compound; system; theory; remark; In 3d binding energy minus its mean value in the defect-free film (averaged over 32 In sites) [eV]; In 3d XPS binding-energy shift from the element's average in the defect-free film (lowest of 32 sites occupied by In) [eV]; In 3d core-level binding energy shift relative to the In average in the defect-free film (maximum over 32 sites where the atom is In) [eV]; site-averaged In 3d CLS in 2-fold oxygen coordination (6 sites, site BE minus mean In BE in the defect-free film) [eV]; site-averaged In 3d CLS in 3-fold oxygen coordination (17 sites, site BE minus mean In BE in the defect-free film) [eV]; site-averaged In 3d CLS in 4-fold oxygen coordination (6 sites, site BE minus mean In BE in the defect-free film) [eV]
amorphous InGaZnO4 of low density (4.75 g/cm³); "metal with a share of the trapped electrons at interstitial H (charge -1; with two electrons trapped on metals)"; HSE06 ΔSCF on r²SCAN geometries; "not checked against measurements; a learned potential made the glass; without the cell's charged background, about 0.2 eV higher per unit of positive charge; some sites may ionize in a larger cell; some sites include a lasting rearrangement of the glass; most sites are probably less stable than at charge +1"; -0.67; -1.74; -0.02; -0.60; -0.65; -0.78